Simulation summary

DFT-r2SCAN gives an O atom (neighbours Ga at 1.97 Å (which has 4 O), Zn at 1.98 Å (3 O), Zn at 1.99 Å (4 O), Zn at 2.09 Å (3 O); 2.62 Å from the defect) at an O vacancy holding one H (charge +1; as H on metal; the missing O was bonded to 1 Ga and 3 Zn; nearest metals Ga at 1.8 Å, Zn at 2.0 Å, Zn at 2.5 Å, Zn at 2.7 Å and Ga at 3.2 Å) in amorphous Ga-Zn oxide (Ga:Zn = 1:5) (remark: not checked against measurements; a learned potential made the glass; without the cell's charged background, about 0.2 eV higher per unit of positive charge; with the core hole its sign may differ) an O 1s XPS binding energy shift (initial-state approximation) referenced to the mean of all O sites in the defect-free film of 0.89 eV and an O 1s binding energy shift in the initial-state approximation, relative to the same atom without the defect of 0.71 eV.